Computed values

Q: What does LAK on r2SCAN geometries give for an In atom (bonded to 4 O at 2.01 to 2.10 Å) in amorphous 1:1:4 indium-gallium-zinc oxide (quenched sample no. 1, free of defects) (remark: such values missed their lab check, which had only other elements; a learned potential made the glass)?
A: The C_Q(¹¹⁵In) is -141 MHz.

Task: estimate the RPBE + harmonic transition-state theory on rescaled r2SCAN geometries and vibrations result for oxygen interstitial migration in Nb (Im-3m) (at 1 bar O2, assuming a dilute solution and no compound formation) (remark: the same calculation in r2SCAN missed its lab check on diffusivities; beyond the dilute limit, so only a formal value).
Answer: log10 permeability in atoms/(m·s) at 100 °C 50.6, log10 permeability in atoms/(m·s) at 400 °C 36.0 and log10 permeability in atoms/(m·s) at 800 °C 29.3

Task: estimate the optB88-vdW//rev-vdW-DF2 result for surface decomposition of SiHF2* to SiF2* + H* on the Si termination of TaSi2(10-12) (remark: not checked against measurements).
Answer: reaction energy E_rxn, non-interacting separate adsorbates -0.07 eV

Task: estimate the RPBE//r2SCAN+rVV10 result for the reaction In* + 3 HCl(g) + THF(g) → In vacancy holding 3 H + InCl3(THF)(g) at a top In atom (originally bonded to 5 O) on clean In2O3(111) surface of the bixbyite phase (1.78 nm² slab cell) (remark: not checked against measurements; the last uptake includes an O atom's return to its site).
Answer: net reaction energy per atom removed -2.12 eV

Q: What does r2SCAN-D4//ωB97X-D3(BJ) give for the gas-phase dissociative electron attachment e⁻ + TiCp2Cl → TiCp2 + Cl⁻ (remark: not checked against measurements)?
A: The 0 K thermochemical limit for the reaction is 0.88 eV.

Task: estimate the LAK on r2SCAN geometries result for an In atom (bonded to 5 O; 3.35 Å from the defect) at an O vacancy holding one H (charge -1; as H on metal; the missing O was bonded to 1 In, 1 Ga and 1 Zn; nearest metals Ga at 2.1 Å, Zn at 2.3 Å, Zn at 3.1 Å, In at 3.4 Å and Zn at 3.5 Å) in amorphous 1:3:6 indium-gallium-zinc oxide (remark: such values missed their lab check, which had only other elements; a learned potential made the glass; it may ionize in a larger cell; metals trap two of the electrons, and in HSE06 such forms are almost never as stable as charge +1).
Answer: C_Q(¹¹⁵In) 257 MHz

Q: What does DFT (PBEsol) give for wurtzite-type AlN with In substituting 25% of the cations in c-axis-oriented columns (variable-cell relaxation to zero stress, Al36In12N48 supercell)?
A: The longitudinal wave velocity along the c axis at constant electric displacement is 8.73 km/s.

Q: What does HSE06 on r2SCAN geometries give for an O atom (bonded to 3 In and 1 Zn at 1.94 to 2.34 Å) in amorphous 1:1:2 indium-gallium-zinc oxide (quenched sample no. 1, free of defects) (remark: such values missed their lab check; a learned potential made the glass)?
A: The ¹⁷O QCC (C_Q) is -3.03 MHz.

Task: estimate the r2SCAN+rVV10 result for a substrate-free HfO2 film 7 cation layers thick, cut parallel to the (100) plane of the antipolar Pbca crystal (Miller indices referred to a 10.0 × 5.2 × 5.0 Å cell, clean surface) (remark: not checked against measurements; the k-mesh can miss a band edge).
Answer: ionization energy (IE) on the side with the higher vacuum energy 7.45 eV, ionisation energy on the lower-vacuum-level side 7.23 eV, electron affinity (EA) at the higher-vacuum-level face 3.13 eV, electron affinity relative to the lower of the film's two vacuum levels 2.91 eV and calculated energy gap (counting any surface states) 4.3 eV

Q: What does RPBE//r2SCAN+rVV10 give for the etch step (*Ge)GeF3 + HF(g) + H2O(g) → *GeH + GeF4(g) + H2O(g) (HF breaking the last Ge-Ge back bond, with H2O as the proton's relay; once the site has reacted with 2 HF) on Ge(100)-(2×1), with one H on each dimer atom (1.28 nm² cell) (remark: r2SCAN+rVV10 missed its lab check on barriers; may include the relief of strain in an etched pit)?
A: The reverse barrier from the adsorbed products is 1.21 eV.

Task: estimate the r2SCAN-D4//ωB97X-D3(BJ) result for gaseous ZnMe(OH) (name: hydroxo(methyl)zinc) (remark: not checked against measurements).
Answer: vertical IP 10.28 eV and IE_ad 9.91 eV

Q: What does HSE06+rVV10 on r2SCAN+rVV10 geometries give for one Ti atom on free-standing graphene with a four-atom hole (one C and its three neighbours) (remark: the same calculation in r2SCAN+rVV10 missed its lab check)?
A: The binding energy at the most stable site, relative to the free atom (positive = bound) is 5.27 eV and the energy of the lowest-energy site referenced to the adatom on the pristine sheet is -3.93 eV.

Task: estimate the transition-state theory on r2SCAN+rVV10 result for the reaction SiH3* + H* → SiH2* + H2(g) (elimination from an adsorbed fragment; the group's H leaves with the other site's H) at two bonded surface atoms (Ge-SiH3 and Ge-H) on Si(110) with H termination away from the reaction site (in-plane supercell area 1.25 nm²) (remark: not checked against measurements; may be too high, as the path was followed without spin).
Answer: log10 of k in 1/s for the activated step at a temperature of 400 °C -3.9, log10 of k in 1/s for the activated step at a temperature of 600 °C 0.0, log10 of k in 1/s for the activated step at a temperature of 800 °C 2.4 and log10 of k in 1/s for the activated step at a temperature of 1000 °C 4.1

Task: estimate the r2SCAN+rVV10 with HSE06 band edges + a polaron self-interaction correction result for sulfur-site arsenic (AsS) in wurtzite CdS (remark: may be too deep; this method missed its lab check).
Answer: transition level ε(0/1-) measured from the VBM 1.09 eV and transition level ε(0/1-) measured down from the CBM 1.14 eV
Measurements on CdS (P63mc) find a defect level above the valence band of 750 meV, or 0.75 eV (for As, acceptor).

Q: What does ωB97M-V//ωB97X-D3(BJ) give for gaseous ZrCpCl3 (name: trichloro(cyclopentadienyl)zirconium)?
A: The ΔE_relax (cation, neutral geometry → cation geometry) is -0.44 eV and the energy change of the anion on relaxation from the neutral geometry is -0.48 eV.

Q: What does HSE06 on r2SCAN+rVV10 geometries give for perovskite-structured BaTiO3 ((001) film at +3% biaxial strain, space group Amm2) (remark: not checked against measurements)?
A: The calculated energy gap is 4.0 eV.